According to r2SCAN, C<sub>2</sub>Hf<sub>2</sub>NZr [Cm] has an E<sub>form</sub> of -1.49 eV per atom.